TiC2O6 [P21/c] was studied in PBEsol, where its Hill-averaged shear modulus G_H equals 18.34 GPa, its Young's modulus (Voigt–Reuss–Hill average) equals 45.72 GPa and its ν_VRH equals 0.247.

Ti8C2N3 [C2/m, monoclinic] was studied in PET-OMAD-S (machine-learned potential), where its Hill-averaged shear modulus G_H equals 109.2 GPa, its Young's modulus (Voigt–Reuss–Hill average) equals 272.3 GPa, its ν_VRH equals 0.247, its speed of sound (longitudinal, polycrystalline) equals 8.094 km s⁻¹, its aggregate shear-wave velocity V_S equals 4.694 km s⁻¹ and its θ_D^el equals 685.7 K.